First-principles data

- SnSiC2 [P63mc], (11-20) surface, 8.4 Å film: r2SCAN electron affinity 4.3 eV
- (001) NaCl-type lithium iodide surface, 14.8 Å film: PBEsol surface energy 0.1 J/m²
- hafnium, (10$\bar{1}$0) surface slab, about 11 Å thick, with W for the outermost Hf: PBEsol mean distance to the nearest neighbour 2.831 Å, height between the outermost atoms 7.511 Å, distance from a replaced site to the nearest atom of the rest of the film 2.696 Å
- GaAlAsSb [P3m1]: PET-OMat-S (machine-learned potential) shear modulus (Hill average) 31.87 GPa, Young's modulus (Hill average) 79.90 GPa, elastic constant C11 101.5 GPa, elastic constant C12 36.55 GPa, elastic constant C13 24.15 GPa, elastic constant C33 113.3 GPa
- CsBa$_{2}$ [P6$_{3}$/mmc]: LDA density of states within about 0.4 eV of the Fermi level 1.472 states/eV per atom
- HfZrS2Te2 [Pm]: r2SCAN+D3(BJ) lattice constant a 6.573 Å, lattice constant b 3.792 Å, lattice constant c 13.03 Å, β of the conventional cell 90.44 °
- (10$\bar{1}$0) Ni$_{2}$In$_{3}$ surface [P$\bar{3}$m1], 7.5 Å film: SevenNet-0 (machine-learned potential) surface energy 0.9 J/m²
- (110) VPtNi surface [Pmmm], 4.3 Å film: PBEsol mean distance to the nearest neighbour 2.418 Å, distance between the film's outermost nuclei 2.114 Å, shortest distance between two atoms 2.316 Å